First-principles data

crystal	symmetry	system	method	remark	result
reaction Rh(acac)(cod)* → Rh(cyclo[CCH2CH2CHCHCH2CH2CH])(acac)* + H* on Rh(211)	-	acac: acetylacetonate, cod: 1,5-cyclooctadiene	harmonic transition-state theory on optB88-vdW//rev-vdW-DF2	the same calculation in rev-vdW-DF2 missed its lab check on barriers; an adsorbate's ring lies on the surface, and has nearly left its metal	log10 of the backward rate constant in s⁻¹ (300 °C, per site at unit coverages) 7.2
As vacancy complexed with 2 F near the Al₂O₃/As-terminated GaAs(001) heterointerface	-	distance from interface 1 0.7 Å, within GaAs, upper (001) face ending in As and adjoining Al₂O₃	r2SCAN	one site in one model; includes a wider rearrangement of the stack; the defect moves or rebonds away from this site; the same calculation in HSE06 missed its lab check	transition level above valence band of GaAs (+1/-1) 0.68 eV
In₂O₃(111) (bixbyite, clean surface)	-	Cl atom (in Cl2HSi; bonded to Si; Cl-Si 2.11 Å) of reacted SiHCl3 (split into Cl2HSi (on O) and Cl (on In)), surface concentration Γ = 0.56 nm⁻²	r2SCAN+rVV10	other products may be lower	height above the adsorbate-free surface's top heavy atom 1.6 Å
a-SiO₂ with 4.1 surface OH sites per nm²	-	gain peak (mostly the O-H stretch of OH bonded to Si) in the infrared difference spectrum (after less before, reacting groups only, field normal to the surface, 20 cm-1 line width) of the step O-H* + O-HfI3* → (O)2HfI2* + HI (earlier: HfI4 binds at O-H and loses I as HI), supercell cross-section 1.5 nm²	r2SCAN+rVV10	such values missed their lab check in r2SCAN+rVV10; one small patch, and a learned potential made the glass; the product may have lower forms	harmonic wavenumber 3797 cm-1
layered hexagonal AlN (layers constrained to be planar) with 25% of the cations replaced by Y atoms that fill adjacent basal planes one after another	-	Al₃₆Y₁₂N₄₈ periodic cell, no epitaxial constraint, relaxed lattice	HSE06 on r2SCAN+rVV10 geometries	not checked against measurements	energy relative to the wurtzite phase 293.9 meV per formula unit
alpha-Ga2O3	R-3c	N on O's site, charge +5, N relaxed off the site, like an interstitial beside a vacancy, no free-carrier scattering, averaged over directions	PBEsol (partly with r2SCAN force constants) + T-matrix and Boltzmann transport	the same calculation in r2SCAN missed its lab check on dopants that give free carriers; the defect's scattering is probably a little low	lattice thermal conductivity at 300 K (1e17 defects/cm³) 15.2 W/(m K); lattice thermal conductivity at 300 K (1e18 defects/cm³) 15.1 W/(m K); lattice thermal conductivity at 300 K (1e19 defects/cm³) 14.1 W/(m K); lattice thermal conductivity at 300 K (1e20 defects/cm³) 9.71 W/(m K); lattice thermal conductivity at 300 K (1e21 defects/cm³) 4.49 W/(m K)
gaseous PtMe3(NH2)	-	name: amidotrimethylplatinum	CCSD(T)//ωB97X-D3(BJ)	not checked against measurements; lacks the spin-orbit correction	anion vertical detachment energy 3.30 eV
4H-SiC	-	B(Si)-Oᵢ pair, 4H polytype, charge 0, C1 but nearly Cs symmetry, atom: the defect's O, with 1 B and 1 C as neighbours	r2SCAN	-	bond angle B-O-C 123 degrees